Calculated properties

## Mo(110)/TiC(110)
r2SCAN+rVV10 results
spacing: 1.49 Å

## TiCoSb(110) [F-43m]/ScAlN2(010) [Pmc2_1] [wurtzite (10-10)] heterojunction
r2SCAN+rVV10 with HSE06 band edges results
valence offset (film less substrate): 1.66 eV
conduction offset (film less substrate): -1.15 eV